Simulation summary

Q: What does PBEsol+U give for CuTaO3 (copper tantalum oxide) (space group No. 167) (remark: doubtful)?
A: The hole mass (harmonic mean over directions) is 3.958 m_e.